Computed values

With r2SCAN+rVV10 and r2SCAN, we obtain for Se2F (P1) a frequency of the strongest IR mode of 409 cm^-1, a band strength A of the most intense IR absorption of 435 km/mol, a total IR intensity of 744 km/mol and a frequency of the highest polar LO mode of 491 cm^-1.